| crystal | system | theory | remark | result |
|---|---|---|---|---|
| aqueous cleavage of the Si-N bond of SiF3-NHSiH3 (a cluster model of silicon nitride) by NH2OH (by its O) | 3 further explicit waters, etchant at 1 mol/L, an alternative to the lowest path found, associative path | ωB97M-V/SMD//B3LYP-D4 | this method missed its lab check; rough, as a constrained structure stands in for a saddle; ωB97M-V's Si-N barriers are far below those from measured etch rates | Gibbs energy barrier at 25 °C (largest rise from the reactants or any minimum reached first) 46.4 kJ/mol |
| gas-phase reaction SiH3(iPr) → SiH4 + propene | - | CCSD(T)//PBE0-D3(BJ) | not checked against measurements | activation enthalpy at 298 K (one step) 334.8 kJ/mol |
| gas-phase dissociative electron attachment e⁻ + SeCl(OiPr) → SeCl⁻ + OiPr | - | PBE0-D3(BJ)//ωB97X-D3(BJ) | not checked against measurements | thermochemical threshold energy at 0 K -0.04 eV |
| amorphous indium zinc oxide with an atomic In:Zn ratio of 1:3 | H on metal at an O vacancy holding one H (charge +1) | LAK on r2SCAN geometries | such values missed their lab check, which had only other elements; a learned potential made the glass; some sites aren't minima in HSE06; some sites include a lasting rearrangement of the glass | size of the quadrupole coupling C_Q of ²H (mean over 12 sites) 0.057 MHz; size of the quadrupole coupling C_Q of ²H (lowest of 12 sites) 0.036 MHz; size of the quadrupole coupling C_Q of ²H (highest of 12 sites) 0.092 MHz; scatter (1σ) of the size of the quadrupole coupling C_Q of ²H (over 12 sites) 0.016 MHz; size of the quadrupole coupling C_Q of ²H (mean over the 6 sites where it's bonded to 1 In and 1 Zn) 0.060 MHz; size of the quadrupole coupling C_Q of ²H (mean over the 6 sites where it's bonded to 2 Zn) 0.054 MHz |
| elementary step SiClI$_{2}$* + * → SiClI* + I* on NbSi$_{2}$(10$\bar{1}$2) with Si termination | - | rev-vdW-DF2 | - | Si-I distance in the transition state (breaking bond) 3.27 Å; magnitude of the transition state's imaginary frequency (rigid slab) 47 cm-1; net Bader charge on the adsorbate in the transition state -0.52 e; zero-point correction to the forward barrier -0.01 eV |
| H$_{3}$PO$_{4}$-promoted Si–O bond cleavage by water in the zirconium silicate cluster Si(OH)$_{3}$-OZr(OH)$_{3}$ in aqueous solution | 3 further explicit waters, etchant at 1 mol/L, associative path | ωB97M-V/C-PCM//B3LYP-D4 | this method missed its lab check; the metal has fewer neighbors than in many solids, so may react far more easily than its film; the metal may hold too few waters; forms with a further bridge, which can be much lower, were left out | Gibbs energy barrier at 25 °C (largest rise from the reactants or any minimum reached first) 96.6 kJ/mol; log10 of the Eyring rate per bond in s⁻¹ (25 °C, 1 mol/L of etchant) -4.1 |
| amorphous indium zinc oxide with an atomic In:Zn ratio of 2:1 | O atom (bonded to 4 In; 3.36 Å from the defect) at an O vacancy (charge +2; the missing O was bonded to 3 In; nearest metals In at 2.2 Å, In at 2.4 Å, In at 2.6 Å, In at 3.2 Å and Zn at 3.3 Å) | LAK on r2SCAN geometries | such values missed their lab check; a learned potential made the glass | quadrupole coupling C_Q of ¹⁷O 0.98 MHz |
| α-cristobalite SiO2(101) with 4.9 single silanols per nm² | Cl atom (in Cl2Si; bonded to Si; one of 2 alike) of reacted SiCl2 (turned into Cl2HOSi (with OH from the slab, on Si)), coverage 0.61 per nm² | HSE06 ΔSCF on r2SCAN+rVV10 geometries | not checked against measurements; other products may be lower | core-level Cl 2p3/2 binding-energy shift (relative to Cl bonded to Si in gaseous SiCl2) -0.52 eV |
| ZrO$_{2}$ in the tetragonal P42/nmc phase with 12.5% titanium substitution on the cation sublattice | clamped to the polar phase's (001) plane at 0% biaxial strain, in its own lowest orientation, one quasi-random Zr28Ti4O64 cell | DFT-PBEsol | the same calculation in r2SCAN+rVV10 missed its lab check; the tetragonal cell is distorted, and is tetragonal only on average; linear only in small fields | mean static permittivity (at fixed strain) 42.9; static permittivity normal to the film (at fixed strain, with its fourfold axis in the film's plane) 55.3; lowest principal static permittivity (at fixed strain) 20.4; middle principal static permittivity (at fixed strain) 50.9; highest principal static permittivity (at fixed strain) 57.5 |
| β-Si$_{3}$N$_{4}$ | Ge$_{Si}$-O$_{N}$ complex, charge 0, spin 1/2, on the N site with 3 Si at a mean 1.73 Å, about Cs symmetry, nucleus: N with 2 Si at 1.72 Å and 1 Ge at 1.86 Å, 1.86 Å from the atom with the most spin, mean of 2 alike | r2SCAN on HSE06 geometries | this charge is never the stable one | quadrupole coupling eQVzz/h of ¹⁴N -2.38 MHz; net spin on the atom (in its Voronoi cell) 0.082 electrons |
| cerium-doped ZrO$_{2}$ in the polar Pca2_1 phase, Ce on 6.25% of cation sites | (001) film at +1% biaxial strain, one quasi-random Zr30Ce2O64 cell | r2SCAN+rVV10 | - | volume per cation site 34.85 Å³; mean polar displacement of the anions from their fluorite sites 0.267 Å; mean in-plane stress (positive if tensile) 4.1 GPa |
| polar o-phase (Pca21) ZrO$_{2}$ (111) film with 2 layers of metal ions and vacuum on both sides | polar axis c, with 1 × (OH⁻ added on the positive face and H⁺ added on the negative face) per 46 Å² cell | r2SCAN+rVV10 | not checked against measurements | mean bond length of OH bound to 2 cations (at the polarization's positive face) 2.30 Å; mean Bader charge of OH bound to 2 cations (at the polarization's positive face) -0.69 e |
| the aqueous cleavage of the Si-H bond of Si(GeH3)3-H (a cluster model of SiGe) by OH⁻ | 3 further explicit waters, etchant at 1 mol/L, associative path | ωB97M-V/SMD//B3LYP-D4 | this method missed its lab check | electronic energy of the reactant complex relative to the separated reactants -22.2 kJ/mol; electronic energy of the first transition state relative to the separated reactants (Si-O forms) -13.7 kJ/mol; electronic energy of the first intermediate relative to the separated reactants (adduct) -38.0 kJ/mol; electronic energy of the second transition state relative to the separated reactants (Si-H breaks) 15.8 kJ/mol; electronic energy of the second intermediate relative to the separated reactants (with the bond broken and a new group on the center) 7.7 kJ/mol; electronic energy of the third transition state relative to the separated reactants (H transfer) 10.8 kJ/mol |
| fragmentation CH$_{3}$CH(a) → CH$_{3}$(a) + CH(a) on (10$\bar{1}$1)-oriented ε-TaN with nitrogen termination | - | RPBE//rev-vdW-DF2 | not checked against measurements | reaction energy (each species adsorbed separately) -0.72 eV |
| Si-O bond cleavage in SiF$_{3}$-OH by H$_{3}$PO$_{4}$ in aqueous solution | 3 further explicit waters, etchant at 1 mol/L, associative path | ωB97M-V/SMD//B3LYP-D4 | this method missed its lab check; in ωB97M-V/SMD it lies below a neighboring minimum, so is no barrier from that side | Gibbs energy of the third transition state relative to the separated reactants (H transfer, 25 °C) 16.1 kJ/mol |
| (0001) face of ruthenium with 25% of its hcp hollows filled by oxygen in a 2×2 superstructure | Ru atom (in C5H5Ru; bonded to 5 C, and to O and Ru of the surface) of the adsorbed product of the step RuCp2 → Ru(C5H5)* + C5H5*, coverage 0.99 per nm² | r2SCAN on r2SCAN+rVV10 geometries | the product may have lower forms | Bader charge of Ru (ground state) 0.55 e; Bader charge of Ru (with the core hole, counting its charge) 0.25 e; adsorbate's gain of Bader electrons with the core hole (which overstates the charge transfer) 1.12 |